Simulation summary

Crystal & Symmetry & Theory & Remark & B0 [GPa] \\
\hline
MgZrIrIn & F-43m, #216 & LDA & - & 152 \\
La2GaTe & R-3m, #166 & PET-MAD-S 1.6 (machine-learned potential) & - & 51 \\
AgHg2InSe2S2 & Fmm2, #42 & PBEsol & - & 57 \\
NbRu2 & Immm, #71 & PET-OMat-S (machine-learned potential) & - & 231 \\
PbSi5C6 & Pmm2, #25 & HISS & - & 221 \\
HfRuTi2N2 & Pm, #6 & PET-MAD-S 1.6 (machine-learned potential) & - & 210 \\
Hf3PtSe6Te2 & P2/m, #10 & rVV10 & - & 33 \\
W2TiMoS8 & Pmm2, #25 & rVV10 & - & 57 \\
Ta4Pt3 & P6/mmm & PBEsol & - & 269 \\
MgZnSe2 & P3m1, #156 & WC & - & 53 \\
In3Al2P4As & Imm2, #44 & PET-OMAD-S (machine-learned potential) & - & 69 \\
SrCu2Al3 & P6/mmm, #191 & PET-OMAD-S (machine-learned potential) & - & 76 \\
Sr4SnAs & Cmcm, #63 & PET-OMAD-S (machine-learned potential) & - & 27 \\
Pb2HfTiO6 & Cm, #8 & PBEsol & - & 118 \\
BaCdPt2O6 & Amm2, #38 & MACE-MPA-0 (machine-learned potential) & doubtful: the cell is unstable against strain in DFT & 116 \\
TaAg2 & Cmcm, #63 & SevenNet-0 (machine-learned potential) & - & 123 \\
PbGe3 & I-42d, #122 & HSE06 & - & 55 \\
Ba2HfTiRh2Sb4 & C222, #21 & PET-OMAD-S (machine-learned potential) & - & 61 \\
Cu2CdSiSeTe3 & Cm, #8 & SevenNet-l3i5 (machine-learned potential) & - & 50 \\
MgHfIrTl & F-43m, #216 & PBEsol & - & 144 \\
Mg3HgSe4 & P-43m & PET-OMAD-S (machine-learned potential) & - & 47 \\
ScZrV2Bi2 & I4mm, #107 & HSE06 & - & 105 \\
InCdBiBr6 & P312, #149 & PET-OMAD-S (machine-learned potential) & - & 18 \\
InGa2BSb4 & R3m, #160 & PBEsol & - & 55 \\